Computed values

According to DFT-r2SCAN, Tl2B12H12 (Fm-3) has a bulk modulus of 15 GPa.
According to DFT-r2SCAN, pyrite-type PtP2 (Pa-3) has a bulk modulus of 192 GPa.
At the DFT-r2SCAN level, orthorhombic Sc3GeS2 (Immm) shows a bulk modulus of 94 GPa.
According to DFT-r2SCAN, orthorhombic Y5ScIr6 (Cmmm) has a bulk modulus of 144 GPa.